Computed values

At the r2SCAN (VASP) level, substitutional S solute on the Ag site at a coherent (111) twin boundary in Ag (silver) (No. 225) (relative to its site in the bulk) (remark: not checked against measurements) shows a site energy at 0.0 Å from the fault center (hexagonal stacking) of -0.024 eV, a segregation energy in a cubic-stacked layer 2.4 Å from the fault centre of -0.024 eV and a segregation energy in a cubic-stacked layer 4.8 Å from the fault centre of -0.001 eV.